Simulation summary

Task: estimate the r2SCAN ΔSCF on r2SCAN+rVV10 geometries result for a surface Ti atom (bonded to H and 8 Si, and to Se of the adsorbate; level with the adsorbate-free surface's top heavy atom) beside reacted H2Se (split into HSe (on Si and Ti) and H (on Si and Ti)) on bare C54-TiSi2(001) (coverage 0.64 per nm²) (remark: its lab check passed, but had no case like this; the thin slab distorts; the surface is metastable, as it has a lower form; other products may be lower).
Answer: core-level Ti 2p3/2 binding-energy shift (relative to the substrate's own line) 0.63 eV, initial-state part of the Ti 2p3/2 shift (relative to the substrate's own line) 0.98 eV and final-state (screening) part of the Ti 2p3/2 shift (relative to the substrate's own line) -0.35 eV

Task: estimate the PBEsol ΔSCF on r2SCAN+rVV10 geometries result for a Ti atom (in C8H25N4Ti; bonded to 4 N, and to O of the surface) of reacted Ti(NMe2)4 (turned into C8H25N4Ti (with H from the slab, on O)) on OH- and NH-covered beta-phase Si3N4(0001) (6.0 and 6.0 per nm², respectively) (0.67 nm⁻² coverage) (remark: not checked against measurements; the surface is metastable, as it has a lower form; other products may be lower; less sure for a transition metal in a compound).
Answer: core-level Ti 2p3/2 binding-energy shift (relative to Ti bonded to 4 N in gaseous Ti(NMe2)4) 0.61 eV

Q: What does PBEsol ΔSCF on r2SCAN+rVV10 geometries give for a surface Ti atom (bonded to 5 N, and to C of the adsorbate; 0.1 Å below the adsorbate-free surface's top heavy atom) beside the adsorbed product of the step CCTBA → CO* + C11H10Co2O5* (CCTBA dissociates at its Co-C bond) on bare TiN(100) (coverage 0.86 per nm²) (remark: its lab check passed, but had no case like this; the product may have lower forms)?
A: The core-level Ti 2p3/2 binding-energy shift (relative to the substrate's own line) is -0.10 eV.

Task: estimate the r2SCAN ΔSCF on r2SCAN+rVV10 geometries result for a surface Ti atom (bonded to 5 O, and to O of the adsorbate; 2.5 Å below the adsorbate-free surface's top heavy atom) beside intact adsorbed HCOOH on chlorinated rutile TiO2(110), with 2.6 terminal Cl and 2.6 bridging Cl per nm² (coverage 0.87 per nm²) (remark: its lab check passed, but had no case like this; the substrate's Ti line converged slowly; less sure, as electrons probably drifted into a level that the hole pulls down; less sure for a transition metal in a compound).
Answer: core-level Ti 2p3/2 binding-energy shift (relative to the substrate's own line) 0.18 eV and final-state (screening) part of the Ti 2p3/2 shift (relative to the substrate's own line) 0.05 eV

Task: estimate the RPBE ΔSCF on r2SCAN+rVV10 geometries result for a Ti atom (bonded to 4 Cl, and to 4 W of the surface) of intact adsorbed TiCl4 on bare W(110) (coverage 0.88 per nm²) (remark: not checked against measurements; at best metastable, as a reacted form is lower; less sure for a transition metal in a compound).
Answer: core-level Ti 2p3/2 binding-energy shift (relative to Ti bonded to 4 Cl in gaseous TiCl4, after adding the adsorbate-free surface's work function) -5.51 eV

Task: estimate the r2SCAN ΔSCF on r2SCAN+rVV10 geometries result for a Ti atom (in C6H18N3Ti; bonded to 3 N, and to Ta of the surface) of the adsorbed product of the step Ti(NMe2)4 → Ti(NMe2)3* + NMe2* on clean (110) surface of tantalum (0.81 nm⁻² coverage) (remark: not checked against measurements; the product may have lower forms; less sure for a transition metal in a compound).
Answer: core-level Ti 2p3/2 binding-energy shift (relative to Ti bonded to 4 N in gaseous Ti(NMe2)4, after adding the adsorbate-free surface's work function) -1.28 eV, initial-state part of the Ti 2p3/2 shift (relative to Ti bonded to 4 N in gaseous Ti(NMe2)4, after adding the adsorbate-free surface's work function) 1.71 eV and final-state (screening) part of the Ti 2p3/2 shift (relative to Ti bonded to 4 N in gaseous Ti(NMe2)4, after adding the adsorbate-free surface's work function) -2.99 eV

Task: estimate the r2SCAN ΔSCF on r2SCAN+rVV10 geometries result for a Ti atom (bonded to 4 N, and to As of the surface) of intact adsorbed Ti(NMe2)4 on bare GaAs(110) (coverage 0.74 per nm²) (remark: not checked against measurements; less sure, as electrons probably drifted into a level that the hole pulls down; less sure for a transition metal in a compound).
Answer: core-level Ti 2p3/2 binding-energy shift (relative to Ti bonded to 4 N in gaseous Ti(NMe2)4) 0.55 eV and final-state (screening) part of the Ti 2p3/2 shift (relative to Ti bonded to 4 N in gaseous Ti(NMe2)4) -2.04 eV

Task: estimate the PBEsol ΔSCF on r2SCAN+rVV10 geometries result for a Ti atom (bonded to 4 I, and to O of the surface) of intact adsorbed TiI4 on hydroxylated monoclinic HfO2(-111), with 2.3 terminal OH and 2.3 bridging OH per nm² (coverage 0.76 per nm²) (remark: not checked against measurements; a bond of the surface opens; less sure, as electrons probably drifted into a level that the hole pulls down; less sure for a transition metal in a compound).
Answer: core-level Ti 2p3/2 binding-energy shift (relative to Ti bonded to 4 I in gaseous titanium tetraiodide) -0.98 eV